Calculated properties

With r2SCAN meta-GGA, we obtain for europium magnesium hydride (Eu2Mg3H10) [C2/m] a Bader volume averaged over Eu sites of 19.9 Å³, a Bader volume averaged over Mg sites of 5.6 Å³ and a Bader volume averaged over H sites of 10.9 Å³.

Calculations on scandium platinum antimonide (Sc2PtSb) [Amm2] with r2SCAN meta-GGA yield a Bader volume averaged over Sc sites of 11.6 Å³, a Bader volume averaged over Pt sites of 30.6 Å³ and a Bader volume averaged over Sb sites of 31.2 Å³.

With r2SCAN+rVV10, we obtain for La4SiTe2S [P2/m] a Bader volume averaged over La sites of 24.0 Å³, a Bader volume averaged over Si sites of 35.9 Å³, a Bader volume averaged over Te sites of 41.9 Å³ and a Bader volume averaged over S sites of 30.4 Å³.

Calculations on CeHf7O16 [P-1] with r2SCAN meta-GGA yield a Bader volume averaged over Ce sites of 14.7 Å³, a Bader volume averaged over Hf sites of 9.9 Å³ and a Bader volume averaged over O sites of 12.6 Å³.

With r2SCAN meta-GGA, we obtain for AgIn5 intermetallic [Cmmm] a Bader volume averaged over Ag sites of 22.4 Å³ and a Bader volume averaged over In sites of 24.6 Å³.

Calculations on scandium zirconium tin nitride (Sc2ZrSnN) [P4/mmm] with r2SCAN meta-GGA yield a Bader volume averaged over Sc sites of 11.6 Å³, a Bader volume averaged over Zr sites of 16.5 Å³, a Bader volume averaged over Sn sites of 35.6 Å³ and a Bader volume averaged over N sites of 13.7 Å³.

Calculations on HfMo2Mn9 [Cm] with r2SCAN meta-GGA yield a Bader volume averaged over Hf sites of 15.0 Å³, a Bader volume averaged over Mo sites of 17.0 Å³ and a Bader volume averaged over Mn sites of 13.2 Å³.

Calculations on indium gallium rhodium oxide (In12Ga4Rh2O15) [Pmn21] with r2SCAN meta-GGA yield a Bader volume averaged over In sites of 17.6 Å³, a Bader volume averaged over Ga sites of 8.7 Å³, a Bader volume averaged over Rh sites of 22.1 Å³ and a Bader volume averaged over O sites of 13.7 Å³.